Calculated properties

orthorhombic Sr₄ZnAl₃ [Pmm2] by DFT (r2SCAN) => number of 3d electrons per zinc atom in filled states 10, DOS-weighted average of E − EF over occupied Zn 3d states -7.22 eV, number of 3p electrons per aluminum atom in filled states 3.1, DOS-weighted average of E − EF over occupied Al 3p states -1.36 eV